Computed values

VTa2CN2 [P3m1, No. 156]
functional: DFT (PBEsol)
mass density: 12.33 g/cm^3
average nearest-neighbor distance ⟨d_NN⟩: 2.158 Å
a-axis length: 2.904 Å
unit-cell edge length c: 8.349 Å
mean distance between the vanadium site and the 6 closest atoms: 2.125 Å

SnSrSe2 [P4/mmm, No. 123]
functional: DFT (PBE)
mass density: 5.095 g/cm^3
average nearest-neighbor distance ⟨d_NN⟩: 3.096 Å

AlGa2N3 [P3m1]
functional: PBE+D3(BJ)
mass density: 5.453 g/cm^3
average nearest-neighbor distance ⟨d_NN⟩: 1.918 Å
a-axis length: 3.091 Å
unit-cell edge length c: 15.35 Å
mean distance between the gallium site and the 3 closest atoms: 1.941 Å

cubic perovskite silver tantalate, (001) in-plane biaxial strain of -3%
functional: DFT (PBEsol)
mass density: 9.463 g/cm^3
average nearest-neighbor distance ⟨d_NN⟩: 2.095 Å
shortest Ag nearest-neighbour distance: 2.713 Å
maximum distance from Ag to its first-shell neighbors: 2.777 Å
perpendicular strain ε_⊥ along the (001) normal: 1.545 %
experiment: unstrained AgTaO3 (perovskite type): density 9.244 g/cm³ (X-ray cell volume)

Cr2TiMoN4 [P2/m, No. 10]
functional: DFT (PBEsol)
mass density: 7.001 g/cm^3
average nearest-neighbor distance ⟨d_NN⟩: 2.055 Å
a-axis length: 4.985 Å
b-axis lattice constant: 2.963 Å
unit-cell edge length c: 5.188 Å
conventional unit-cell parameter β: 109.9 °

Ge3ZrHf2O9 [P4/mmm, No. 123]
functional: DFT-LDA
mass density: 6.803 g/cm^3
average nearest-neighbor distance ⟨d_NN⟩: 2.182 Å
a-axis length: 4.039 Å
unit-cell edge length c: 12.12 Å
mean distance between the germanium site and the 12 closest atoms: 2.856 Å

Cu2MgO3 [P3m1, No. 156]
functional: DFT (PBE)
mass density: 4.642 g/cm^3
average nearest-neighbor distance ⟨d_NN⟩: 1.961 Å
a-axis length: 3.244 Å
unit-cell edge length c: 15.65 Å
mean distance between the copper site and the 4 closest atoms: 1.980 Å

B2NP [R3m, No. 160]
functional: DFT (PBE)
mass density: 3.118 g/cm^3
average nearest-neighbor distance ⟨d_NN⟩: 1.694 Å
a-axis length: 2.914 Å
unit-cell edge length c: 14.47 Å
mean distance between the phosphorus site and the 4 closest atoms: 1.882 Å

ZnPb4Se5 [I4/mmm, No. 139]
functional: DFT (PBEsol)
mass density: 7.965 g/cm^3
average nearest-neighbor distance ⟨d_NN⟩: 2.767 Å
a-axis length: 4.269 Å
unit-cell edge length c: 29.49 Å
mean distance between the zinc site and the 6 closest atoms: 2.849 Å

InCr3N4 [Pm-3m, No. 221]
functional: DFT (PBE)
remark: not the ground state
mass density: 6.612 g/cm^3
average nearest-neighbor distance ⟨d_NN⟩: 2.173 Å
a-axis length: 4.346 Å
mean distance between the chromium site and the 6 closest atoms: 2.173 Å

hexagonal close-packed elemental cadmium
functional: DFT (PBE)
mass density: 8.165 g/cm^3
a-axis length: 3.016 Å
unit-cell edge length c: 5.803 Å
mean distance between the cadmium site and the 12 closest atoms: 3.200 Å
experiment: density 8.65 g/cm³ (distorted hexagonal), a = 2.98, c = 5.62 Å (hexagonal)

PdTe [R-3m]
functional: PBE+D3(BJ)
mass density: 8.843 g/cm^3
average nearest-neighbor distance ⟨d_NN⟩: 2.612 Å
a-axis length: 4.003 Å
unit-cell edge length c: 19.00 Å
mean distance between the palladium site and the 6 closest atoms: 2.652 Å
experiment: PdTe (kotulskite, nickeline type, P63/mmc): density 9.18 g/cm³

Pb3Co6TiSi3 [P3m1, No. 156]
functional: DFT (PBE)
mass density: 9.585 g/cm^3
average nearest-neighbor distance ⟨d_NN⟩: 2.476 Å
a-axis length: 5.255 Å
unit-cell edge length c: 8.020 Å
mean distance between the Pb site and its first-shell neighbors: 2.654 Å

diphosphorus pentaselenide [Fdd2, No. 43]
functional: r2SCAN meta-GGA
mass density: 3.567 g/cm^3
average nearest-neighbor distance ⟨d_NN⟩: 2.152 Å
a-axis length: 10.40 Å
b-axis lattice constant: 22.83 Å
unit-cell edge length c: 7.162 Å
mean distance between the Se site and its first-shell neighbors: 2.251 Å

Pb2SnTiO6 [P4/mmm]
functional: DFT (PBEsol)
remark: doubtful
mass density: 8.774 g/cm^3

Ni3CoTi4Si4 [Pm, No. 6]
functional: r2SCAN meta-GGA
mass density: 5.774 g/cm^3
average nearest-neighbor distance ⟨d_NN⟩: 2.378 Å
a-axis length: 6.126 Å
b-axis lattice constant: 3.640 Å
unit-cell edge length c: 6.948 Å
conventional unit-cell parameter β: 90.29 °

Hg3SeTe2 [C222, No. 21]
functional: r2SCAN meta-GGA
mass density: 7.720 g/cm^3
average nearest-neighbor distance ⟨d_NN⟩: 2.754 Å
a-axis length: 6.456 Å
b-axis lattice constant: 19.33 Å
unit-cell edge length c: 6.453 Å

hcp elemental iron [P63/mmc, No. 194]
functional: DFT-LDA
mass density: 9.688 g/cm^3
average nearest-neighbor distance ⟨d_NN⟩: 2.359 Å
a-axis length: 2.409 Å
unit-cell edge length c: 3.810 Å
shortest interatomic distance involving Fe: 2.359 Å
experiment: Fe (α (bcc), Im-3m): density 7.85 g/cm³

Ba2ZrSnO6 [P4/mmm]
functional: DFT (PBE)
mass density: 6.480 g/cm^3
average nearest-neighbor distance ⟨d_NN⟩: 2.268 Å
a-axis length: 4.217 Å
unit-cell edge length c: 8.366 Å
mean distance between the zirconium site and the 5 closest atoms: 2.107 Å

TiSi4C4Sn [P3m1, No. 156]
functional: DFT (PBE)
mass density: 4.061 g/cm^3
average nearest-neighbor distance ⟨d_NN⟩: 1.987 Å
a-axis length: 3.175 Å
unit-cell edge length c: 15.32 Å
mean distance between the titanium site and the 4 closest atoms: 2.662 Å

B2 ZrRu [Pm-3m]
functional: DFT (PBEsol)
mass density: 9.464 g/cm^3
average nearest-neighbor distance ⟨d_NN⟩: 2.798 Å
a-axis length: 3.231 Å
mean distance between the zirconium site and the 8 closest atoms: 2.798 Å
experiment: a = 3.25 Å (CsCl type)

SnCuO2 [Pm, No. 6]
functional: rev-vdW-DF2
mass density: 6.418 g/cm^3
average nearest-neighbor distance ⟨d_NN⟩: 2.042 Å
a-axis length: 3.684 Å
b-axis lattice constant: 3.456 Å
unit-cell edge length c: 4.393 Å
conventional unit-cell parameter β: 97.68 °

Nb2LiKO6 [R3m, No. 160], R3m ordering, 70% unlike pairs
functional: DFT (PBE)
mass density: 3.565 g/cm^3
average nearest-neighbor distance ⟨d_NN⟩: 1.961 Å
a-axis length: 5.754 Å
unit-cell edge length c: 31.95 Å

K2SnCSiO7 [P21/m]
functional: DFT (PBEsol)
mass density: 3.114 g/cm^3
average nearest-neighbor distance ⟨d_NN⟩: 1.704 Å
a-axis length: 5.560 Å
b-axis lattice constant: 6.770 Å
unit-cell edge length c: 9.891 Å
conventional unit-cell parameter β: 91.25 °